[HSE06] Al2O3-on-germanium system with (001) substrate orientation, O atom (bonded to 2 Al at 1.82 to 1.88 Å and 1 Ge at 1.86 Å; 2.0 Å from the defect's centre; 1.7 Å into the amorphous Al2O3 from the interface) at a Ge dangling bond (backed by three Ge) with added F (charge 0; 0.1 Å into the amorphous Al2O3 from the interface) in a stack (remark: one small model of the interface; includes a wider rearrangement of the stack): IAO atomic charge of oxygen in the electronic ground state = -0.81 e
[HSE06] SiO2 layer on the 4H-SiC(11-20) surface, O atom (bonded to 1 C at 1.42 Å and 1 Si at 1.68 Å with an angle of 116°; 1.4 Å from the defect's centre; 0.4 Å into the amorphous SiO2 from the interface) at a Si vacancy (charge +1; spin moment 1 μB; 0.7 Å into the 4H-SiC from the interface) in a stack (remark: one small model of the interface; includes a wider rearrangement of the stack; atoms move off their sites): IAO atomic charge of oxygen in the electronic ground state = -0.62 e
[HSE06] a-HfO2/a-In2O3 stack, O atom (bonded to 1 Hf at 2.09 Å and 3 In at 2.22 to 2.39 Å; 2.3 Å from the defect's centre; 2.1 Å into the amorphous In2O3 from the interface) at an O vacancy (charge +2; 2.6 Å into the amorphous In2O3 from the interface) in a stack (remark: one small model of the interface; includes a wider rearrangement of the stack): IAO atomic charge of oxygen in the electronic ground state = -0.80 e
[HSE06] amorphous Al2O3 on amorphous InGaZnO4, O atom (bonded to 1 Al at 1.79 Å, 1 Ga at 1.80 Å and 1 In at 2.23 Å; 2.4 Å from the defect's centre; 0.4 Å into the amorphous InGaZnO4 from the interface) at an O vacancy (charge +2; 0.2 Å into the amorphous InGaZnO4 from the interface) in a stack (remark: one small model of the interface; includes a wider rearrangement of the stack): IAO atomic charge of oxygen in the electronic ground state = -0.84 e